DFT results

ZnCu₂Ti in P4/mmm; r²SCAN; lattice parameter along the a axis 2.817 Å; c 6.691 Å; ρ 7.518 g/cm3; mean nearest-neighbor separation 2.566 Å
AgSrBaAs in F-43m; HLE17; computed electronic band gap 0.5 eV